Calculated properties

| formula | case | functional | remark | result |
|---|---|---|---|---|
| (111)-oriented TiN with one NH on every N site of the next growth layer | Br atom (bonded to Hf; accepting an H bond from N; one of 4 alike) of intact adsorbed HfBr4, θ = 1.08 nm⁻² | r2SCAN on r2SCAN+rVV10 geometries | an idealized termination | Q_Bader of Br (ground state) -0.61 e; Bader charge of Br with the core hole (hole charge included) 0.05 e; adsorbate Bader electron gain in the core-hole state (overstates charge transfer) 0.45; CLS_max − CLS_min for Br 3d5/2 over like atoms (initial state) 0.10 eV |
| zinc-blende SiGe | Ta-for-Si substitution, an ordered alloy, charge -1, spin 1, about Td symmetry, nucleus: Si with 4 Ge at 2.39 to 2.40 Å, 3.96 Å from the atom with the most spin, mean of 12 alike | DD-PBE0 on HSE06 geometries | the isotropic part lacks core polarization | ²⁹Si isotropic hyperfine coupling constant -28.8 MHz; axial spin-dipolar term b of the ²⁹Si A-tensor (A∥ = a_iso + 2b) -0.73 MHz |
| the reaction SiH3CH3* → CH3* + SiH3* on Si-terminated tetragonal WSi2(112) precovered with 16.9 F per nm² | 1.24 nm² cell | r2SCAN+rVV10//rev-vdW-DF2 | the same calculation in rev-vdW-DF2 missed its lab check on clean surfaces' barriers; the surface itself rearranges; the layer rearranges into a lower form than its reference; the layer has a lower arrangement that the search missed; the barrier may be too high, as the path starts above the reactants' lowest state; counts from the reactant's rearranged layer; the top may be too high, as its layer is in a higher form than the reactant's; may include a further rebuilding of the surface; only an estimate, as no saddle converged | activation barrier relative to the adsorbed reactant 6.04 eV |
| individual Fe atom on the (111) surface of Ir | - | PBEsol | the same calculation in r2SCAN+rVV10 missed its lab check on metal adatoms | adsorption energy referenced to the isolated gas-phase atom (negative if bound) -4.895 eV |